Simulation summary

B2GP-PLYP-D3(BJ)//ωB97X-D3(BJ) run on gaseous SnBr2I, name: dibromoiodotin (remark: not checked against measurements) finished: vertical ionisation energy (VIE) = 8.67 eV, adiabatic ionisation energy = 8.01 eV, AEA = 3.98 eV
r2SCAN-D4//ωB97X-D3(BJ) run on gaseous SiF3(dmp), name: (3-dimethylaminopropyl)trifluorosilane (remark: not checked against measurements) finished: vertical ionisation energy (VIE) = 9.41 eV, IE_ad (rearranged cation structure) = 7.62 eV
r2SCAN-D4//ωB97X-D3(BJ) run on gaseous IrCl3Br, name: bromotrichloroiridium (remark: not checked against measurements; a ground state's spin is unsure) finished: vertical ionisation energy (VIE) = 9.90 eV, adiabatic ionisation energy = 9.03 eV, E(neutral) − E(anion) with both at the neutral equilibrium geometry = 3.90 eV, AEA = 4.13 eV
r2SCAN-D4//ωB97X-D3(BJ) run on gaseous CoCl(CO), name: carbonylchlorocobalt (remark: not checked against measurements) finished: vertical ionisation energy (VIE) = 9.35 eV, adiabatic ionisation energy = 9.20 eV, AEA = 1.99 eV, anion vertical electron detachment energy (VEDE) = 2.10 eV
r2SCAN-D4//ωB97X-D3(BJ) run on gaseous ReS2, name: rhenium disulfide (remark: not checked against measurements) finished: vertical ionisation energy (VIE) = 8.75 eV, E(neutral) − E(anion) with both at the neutral equilibrium geometry = 2.34 eV, AEA = 2.31 eV, anion vertical electron detachment energy (VEDE) = 2.43 eV
ωB97M-V//ωB97X-D3(BJ) run on gaseous B(tBu)Cl2, name: (tert-butyl)dichloroborane finished: vertical ionisation energy (VIE) = 10.56 eV, adiabatic ionisation energy = 9.63 eV
ωB97M-V//ωB97X-D3(BJ) run on gaseous FeS2, name: iron disulfide (remark: not checked against measurements; a ground state's spin is unsure; spin-contaminated) finished: vertical ionisation energy (VIE) = 9.48 eV, IE_ad (rearranged cation structure) = 7.06 eV, E(neutral) − E(anion) with both at the neutral equilibrium geometry = 3.01 eV
PBE0-D3(BJ)//ωB97X-D3(BJ) run on gaseous AlCl3(C2H4), name: trichloro(ethylene)aluminium (remark: not checked against measurements) finished: vertical ionisation energy (VIE) = 10.73 eV, E(neutral) − E(anion) with both at the neutral equilibrium geometry = 0.17 eV, AEA = 1.95 eV, anion vertical electron detachment energy (VEDE) = 3.20 eV